First-principles data

According to r2SCAN on r2SCAN+rVV10 geometries, a Cl atom (in ClHf; bonded to Hf) of the adsorbed product of the step O-H* + (O)2HfCl2* → (O)3HfCl* + HCl (earlier: HfCl4 binds at O-H and loses Cl as HCl, then the grafted group loses Cl as HCl to another O-H) on amorphous SiO2 with 4.1 OH groups/nm² (θ = 0.69 nm⁻²) (remark: one small patch, and a learned potential made the glass; the surface is metastable, as it has a lower form; the product may have lower forms) has a Bader effective charge of chlorine in the ground state of -0.63 e, a Bader charge of Cl with the core hole (hole charge included) of 0.12 e and an adsorbate Bader electron gain in the core-hole state (overstates charge transfer) of 0.26.